Computed values

single gas-phase pair of neutral Te and Cs atoms, state: lowest found, energy reference: free atoms | scalar-relativistic PBE0 (remark: not checked against measurements) | pair interaction energy at an interatomic distance of 1.4 Å: 78.41 eV | pair interaction energy at an interatomic distance of 1.5 Å: 55.54 eV | pair interaction energy at an interatomic distance of 1.6 Å: 39.11 eV | pair interaction energy at an interatomic distance of 1.8 Å: 19.31 eV | pair interaction energy at an interatomic distance of 2 Å: 9.000 eV | pair interaction energy at an interatomic distance of 2.2 Å: 3.460 eV
single gas-phase pair of neutral Cr and Nb atoms, state: lowest found, energy reference: free atoms | scalar-relativistic LDA (remark: not checked against measurements) | pair interaction energy at an interatomic distance of 0.6 Å: 912.8 eV | pair interaction energy at an interatomic distance of 0.7 Å: 519.2 eV | pair interaction energy at an interatomic distance of 0.8 Å: 287.7 eV | pair interaction energy at an interatomic distance of 0.9 Å: 161.6 eV | pair interaction energy at an interatomic distance of 1 Å: 91.54 eV | pair interaction energy at an interatomic distance of 1.1 Å: 50.98 eV
single gas-phase pair of neutral He and Cu atoms, state: lowest found, energy reference: free atoms | scalar-relativistic r2SCAN (remark: not checked against measurements) | pair interaction energy at an interatomic distance of 0.25 Å: 774.2 eV | pair interaction energy at an interatomic distance of 0.3 Å: 497.8 eV | pair interaction energy at an interatomic distance of 0.35 Å: 333.4 eV | pair interaction energy at an interatomic distance of 0.4 Å: 231.6 eV | pair interaction energy at an interatomic distance of 0.45 Å: 166.3 eV | pair interaction energy at an interatomic distance of 0.5 Å: 122.6 eV
single gas-phase pair of neutral Nb and Te atoms, state: lowest found, energy reference: free atoms | scalar-relativistic LDA (remark: not checked against measurements) | pair interaction energy at an interatomic distance of 1.4 Å: 49.62 eV | pair interaction energy at an interatomic distance of 1.5 Å: 31.96 eV | pair interaction energy at an interatomic distance of 1.6 Å: 19.68 eV | pair interaction energy at an interatomic distance of 1.8 Å: 5.109 eV | pair interaction energy at an interatomic distance of 2 Å: -1.552 eV | pair interaction energy at an interatomic distance of 2.2 Å: -4.287 eV
single gas-phase pair of neutral Xe and Hf atoms, state: lowest found, energy reference: free atoms | scalar-relativistic PBE0 (remark: not checked against measurements; lacks spin-orbit coupling, which matters here) | pair interaction energy at an interatomic distance of 1.2 Å: 138.4 eV | pair interaction energy at an interatomic distance of 1.3 Å: 96.04 eV | pair interaction energy at an interatomic distance of 1.4 Å: 66.79 eV | pair interaction energy at an interatomic distance of 1.5 Å: 46.43 eV | pair interaction energy at an interatomic distance of 1.6 Å: 32.52 eV | pair interaction energy at an interatomic distance of 1.8 Å: 16.12 eV
single gas-phase pair of neutral Cu and Kr atoms, state: lowest found, energy reference: free atoms | scalar-relativistic CCSD(T) (remark: not checked against measurements) | pair interaction energy at an interatomic distance of 0.35 Å: 4610.1 eV | pair interaction energy at an interatomic distance of 0.4 Å: 3189.3 eV | pair interaction energy at an interatomic distance of 0.45 Å: 2295.9 eV | pair interaction energy at an interatomic distance of 0.5 Å: 1675.4 eV | pair interaction energy at an interatomic distance of 0.6 Å: 938.7 eV | pair interaction energy at an interatomic distance of 0.7 Å: 544.1 eV
single gas-phase pair of neutral Sr and Hf atoms, state: lowest found, energy reference: free atoms | scalar-relativistic PBE0 (remark: not checked against measurements) | pair interaction energy at an interatomic distance of 0.35 Å: 9272.1 eV | pair interaction energy at an interatomic distance of 0.4 Å: 6345.9 eV | pair interaction energy at an interatomic distance of 0.45 Å: 4476.0 eV | pair interaction energy at an interatomic distance of 0.5 Å: 3199.2 eV | pair interaction energy at an interatomic distance of 0.6 Å: 1671.1 eV | pair interaction energy at an interatomic distance of 0.7 Å: 942.6 eV
an isolated pair of neutral Cu and Rh atoms, lowest electronic state found, relative to the separate atoms | scalar-relativistic r2SCAN (remark: not checked against measurements) | pair interaction energy at an interatomic distance of 2.2 Å: -2.213 eV